Computed values

Task: estimate the SCAN result for CuMnO2 (P-1) (under biaxial strain of -1% in the (001) plane).
Answer: net magnetization 0.00 μB/atom

Task: estimate the GGA-PBEsol result for TiTe3 (P4/mmm) (fixed SnTe3 cell) (remark: doubtful).
Answer: net magnetization 0.48 μB/atom

Task: estimate the LDA result for NbMnCoPt (Pmmm).
Answer: net magnetization 0.32 μB/atom

Task: estimate the r²SCAN result for Fe2Co5Zn (I4/mmm).
Answer: net magnetization 1.82 μB/atom

Task: estimate the r²SCAN result for MgLa2Co2 (Cmmm) (-2.4% uniaxial deformation along [001]).
Answer: net magnetization 0.40 μB/atom

Q: What does GGA-PBEsol give for MgTaCo2 (Fm-3m) (fixed MgTaIr2 cell)?
A: The net magnetization is 0.25 μB/atom.

Task: estimate the WC result for W2CoPt (Pmmm).
Answer: net magnetization 0.10 μB/atom

Q: What does vdW-DF-cx give for Fe4PtPdNi2 (Cmmm) (under an applied pressure of 10 GPa)?
A: The net magnetization is 1.57 μB/atom.

Q: What does GGA-PBEsol give for FePd3Cu (Cmcm)?
A: The net magnetization is 0.80 μB/atom.

Task: estimate the LDA (VWN) result for CrPt9Ag2 (P4/mmm) (FM ordering).
Answer: net magnetization 0.20 μB/atom

Q: What does GGA-PBEsol give for Co2RuSi2 (R3m) (fixed Co2NiSi2 cell)?
A: The net magnetization is 0.21 μB/atom.

Q: What does r2SCAN-L give for W2HfVN4 (R3m)?
A: The net magnetization is 0.11 μB/atom.

Task: estimate the LDA result for Ti3Co5Al4 (Pmm2).
Answer: net magnetization 0.03 μB/atom

Q: What does MGGAC give for W2CoPt2Ni (P4mm)?
A: The net magnetization is 0.38 μB/atom.

Task: estimate the HISS result for MnFe4Al3 (P4/mmm) (-1% uniaxial strain along [001]) (remark: doubtful: it relaxed to a cell whose proportions differ from the given one's by over 8%).
Answer: net magnetization 1.92 μB/atom

Task: estimate the SOGGA result for MoIrCo6 (P4/mmm).
Answer: net magnetization 0.56 μB/atom

Task: estimate the GGA-PBEsol result for Sr2FePbO6 (I4/m) (remark: not the ground state).
Answer: net magnetization 0.33 μB/atom

Task: estimate the GGA-PBEsol result for CoNi2Zn (P4/mmm).
Answer: net magnetization 0.61 μB/atom

Q: What does HISS give for ZrFe4Al8 (I4/mmm) (under an applied pressure of 5 GPa)?
A: The net magnetization is 0.67 μB/atom.

Task: estimate the GGA-PBEsol result for Mo2VTe4 (P-1) (fixed Ti2VTe4 cell).
Answer: net magnetization 0.00 μB/atom

Q: What does r2SCAN+D3(BJ) give for TiBrI2 (Ama2) (+3% uniaxial deformation along [010])?
A: The net magnetization is 0.25 μB/atom.

Q: What does SOGGA give for a two-dimensional (2D) nanosheet of NpSeO5?
A: The net magnetization is 0.14 μB/atom.

Task: estimate the vdW-DF-C09 result for VPt3 (Pm-3m) (remark: doubtful).
Answer: net magnetization 0.31 μB/atom
Measurements on it find a saturation moment per atom of 0.0253 μB (Cu3Au type, atomically ordered).

Task: estimate the r²SCAN result for Fe5Pt3 (I-4m2).
Answer: net magnetization 1.97 μB/atom

Task: estimate the r2SCAN+rVV10 result for FeCo3Pt (P21/m).
Answer: net magnetization 1.79 μB/atom

Q: What does r2SCAN+rVV10+SOC give for C12H14MnN4O14 (P-1) (under an applied pressure of 1.5 GPa)?
A: The net magnetization is 0.11 μB/atom.

Q: What does r²SCAN give for MnNi2In3 (P4/mmm) (under an applied pressure of 3 GPa)?
A: The net magnetization is 0.00 μB/atom.

Q: What does AM05 give for FeAlGe (Pnma)?
A: The net magnetization is 0.33 μB/atom.

Q: What does r²SCAN give for W4CoAl3 (Cm) (fixed Ti4CoAl3 cell)?
A: The net magnetization is 0.25 μB/atom.

Q: What does rSCAN give for MnAuLi (I4mm) (on the lattice of MnAuAg)?
A: The net magnetization is 1.40 μB/atom.

Task: estimate the GGA-PBEsol result for LaFeCo (Imma) (remark: doubtful: it relaxed to a cell whose proportions differ from the given one's by over 8%).
Answer: net magnetization 0.75 μB/atom

Task: estimate the GGA-PBEsol result for Ta3Mn5Co3Zn (P3m1).
Answer: net magnetization 0.10 μB/atom